With PBEsol+SOC, we obtain for LaYAgZn (space group F-43m) an E_form of -0.27 eV/atom.
With HISS, we obtain for GaNaSSe (space group I2₁2₁2₁) an electron band mass of 0.26 m0.
Calculations on intermetallic Rh₃PdGa₂ (space group P3̄m1) with DFT-PBEsol yield a stiffness matrix element C33 of 376.8 GPa, a stiffness matrix element C44 of 66.36 GPa, a Voigt-Reuss-Hill Poisson ratio ν_VRH of 0.373, a longitudinal wave velocity of the polycrystalline aggregate of 5.187 km/s, a transverse sound velocity vt of the polycrystalline aggregate of 2.332 km/s and a θD from the mean sound velocity of 327.0 K.
With DFT-r2SCAN, we obtain for Heusler Co₂MnSb (space group Fm3̄m) a calculated bandgap of 0.00 eV.
Calculations on ordered In₀.₂₅Al₀.₇₅Se (space group P6₃mc) (at p = 1.5 GPa) with DD-r²SCANH yield a calculated minimum direct band gap of 2.901 eV.
With DD-r²SCANH, we obtain for ordered Mg₀.₄Zn₀.₆O (space group I4/mmm) a calculated bandgap of 4.38 eV. As measured, Mg0.4Zn0.6O (alloy, wurtzite, P63mc) has an optical gap of 4.35 eV (film, 298 K, direct-gap plot, excitonic edge, barrier layer, optical transmittance).
Calculations on NbPdSi (niobium palladium silicide) (space group I4mm) with DFT-PBEsol yield a ρ × λ (directional average) of 13.13 10⁻¹⁶ Ω m², a (ρλ)_ab of 10.40 10⁻¹⁶ Ω m², a ρ0 × λ (∥ c) of 27.67 10⁻¹⁶ Ω m², a Voigt-Reuss-Hill Poisson ratio ν_VRH of 0.364, a longitudinal wave velocity of the polycrystalline aggregate of 5.738 km/s and a transverse sound velocity vt of the polycrystalline aggregate of 2.650 km/s.
With DFT-r2SCAN, we obtain for BaPdPbSi₂ (barium palladium lead silicide) (space group I4mm) a V/N of 23.4 A^3/atom.
Calculations on intermetallic InTi₅ (space group P6̄m2) (at p = 10 GPa) with LAK yield an electronic DOS in a window of about ±0.2 eV centered on the Fermi energy of 0.773 states/eV per atom.
Calculations on VP (vanadium phosphide) (space group I4₁md) with DFT-HSE06 yield a calculated bandgap of 0.00 eV.
Calculations on intermetallic BaMgIn₃ (space group I4̄m2) (ε_biax = +1% in the (001) plane, all other strains zero) with LDA (VWN) yield an electronic DOS in a window of about ±0.2 eV centered on the Fermi energy of 0.358 states/eV per atom.
Calculations on intermetallic MgPd₅ (space group Cmmm) with DFT-r2SCAN yield a lowest optical-branch frequency at the BZ center (negative for an imaginary mode) of 115.8 cm^-1.